When ThTc(010) surface (Cmcm, #63) is calculated with r2SCAN meta-GGA, the workfunction is 3.09 eV. We ran r2SCAN meta-GGA on MgNi₄As₂(211) surface (P4₂/mnm, #136) (ISPIN = 1) and found that its workfunction is 4.58 eV. When Ta₂Ga₂C(10-12) surface (P6₃/mmc, #194) is calculated with r2SCAN+rVV10, the workfunction is 4.13 eV. When HfZr₂Ge(100) surface (P4₂/n, #86) is calculated with r2SCAN meta-GGA, the workfunction is 3.57 eV. When the (102) surface of KPt3Ga4 (P4/mmm) is calculated with r2SCAN meta-GGA, the workfunction is 3.66 eV. When the (001) surface of YCu4O8 (P-1) is calculated with r2SCAN meta-GGA, the workfunction is 6.78 eV. When the (22-1) surface of La2SnO (C2/c) is calculated with r2SCAN meta-GGA, the workfunction is 2.81 eV. When Ru₂Ir₃B₃(10-10) surface (P6₃/mmc, #194) is calculated with r2SCAN meta-GGA, the workfunction is 5.11 eV. We ran r2SCAN meta-GGA on Ti₃Mo₂Ru₂(01-15) surface (R-3m, #166) and found that its workfunction is 3.75 eV. We ran r2SCAN meta-GGA on LaCoGe(210) surface (P2₁3, #198) (ISPIN = 1) and found that its workfunction is 3.43 eV. When Co₂₃OsPt₈(010) surface (Amm2, #38) is calculated with r2SCAN meta-GGA, the workfunction is 4.87 eV. When Ta₂WC₃(10-10) surface (P6₃mc, #186) is calculated with GGA-PBEsol, the workfunction is 4.18 eV.